A N_O center in low quartz (SiO₂) was studied in HSE06 (remark: not checked against measurements), where its zero-phonon line energy E_ZPL for capture of an electron by the defect with charge 0 equals 4.09 eV, its Franck–Condon relaxation energy on electron trapping by the 0 charge state equals 1.43 eV, its mean phonon energy of the q → q − 1 electron-capture transition with q = 0 equals 101 meV, its Huang–Rhys factor S (lower bound, electron capture, q = 0) equals 14.3, its classical barrier for electron capture by multiphonon emission at a center of charge 0 equals 1.23 eV and its PL band maximum ħω_max for radiative capture of a CBM electron in charge state 0 equals 2.66 eV.

Within LDA, layered hexagonal (held flat) ZnO with Mg on 16.7% of the cation sites (clamped to the wurtzite phase's (0001) plane at 0% biaxial strain, one quasi-random Zn40Mg8O48 cell) (remark: not checked against measurements) is found to have a cell length a of 3.195 angstrom and a lattice constant c of 4.751 angstrom.

An O atom (bonded to 2 In and 1 Ga; 3.19 Å from the defect) at an O vacancy holding two H (charge 0; as two H on metals; the missing O was bonded to 2 In and 2 Zn; nearest metals Zn at 2.1 Å, In at 2.2 Å, Zn at 2.6 Å, In at 3.2 Å and Ga at 3.4 Å) in amorphous InGaZnO4 of low density (5.24 g/cm³) was studied in LAK on r2SCAN geometries (remark: such values missed their lab check; a learned potential made the glass; includes a lasting rearrangement of the glass), where its ¹⁷O quadrupolar coupling constant C_Q equals 4.61 MHz.

Within r2SCAN+rVV10, scandium-doped ZrO₂, monoclinic P21/c polymorph, 6.25% cation-site substitution, 1.56% of O sites vacant as compensation (epitaxially strained to the (001) plane of the polar phase at -3% biaxial strain, in its own lowest-energy orientation, single Zr₃₀Sc₂O₆₃ SQS) is found to have an average Bader charge per Sc atom of 2.10 e, an average Bader charge per Zr atom of 2.67 e and an average Bader charge per O atom of -1.34 e.

Within r2SCAN+rVV10, GaN(0001) (0.75 ML OH and 0.25 ML H₂O filling the Ga top sites) + 5.7 HF adsorbed per nm² (A = 1.05 nm² per surface cell) (remark: a rebuilt layer, which a real surface needn't reach; the polar slab has an unscreened field; the starting surface has a lower form) is found to have a mean net Bader charge before modification, lifted surface Ga atoms bonded to 3 added F atoms of 1.74 e and a mean Bader charge after the modification, lifted surface Ga bonded to 3 F of the added atoms of 2.13 e.

Sc(cyclo[C(CH2)CHCHCHCH])(MeCp)2 adsorbed on Al/Sc-terminated Al3Sc(111) was studied in rev-vdW-DF2 (remark: this method missed its lab check; a bond is so stretched that an adsorbate may be little more than its pieces), where its formation energy relative to Sc(s), CH₄(g) and H₂(g) equals 14.65 eV.

Within rev-vdW-DF2, AlF₂I adsorbed on the Al/Co-terminated CoAl(110) surface (remark: a pose with a barely broken bond is lower; some starts fell apart, so it may be short-lived) is found to have a d(Al_ads–Co_surf), shortest of 2.34 angstrom, a shortest Al-Al bond length at the adsorbate/surface interface of 2.81 angstrom, a d(F_ads–Al_surf), shortest of 1.95 angstrom, an Al–F bond length in the adsorbate of 1.81 angstrom and an Al–I bond length in the adsorbate of 2.50 angstrom.

Within rev-vdW-DF2, Al(N(CH3)2)(CH3)2 adsorbed on Mo(321) (remark: some starts fell apart, so it may be short-lived) is found to have a d(Al_ads–Mo_surf), shortest of 2.78 angstrom, a d(C_ads–Mo_surf), shortest of 2.30 angstrom, a d(N_ads–Mo_surf), shortest of 2.15 angstrom, a longest Al-C bond length in the adsorbate of 2.20 angstrom, an Al–N bond length in the adsorbate of 2.05 angstrom and a longest C-N bond length in the adsorbate of 1.48 angstrom.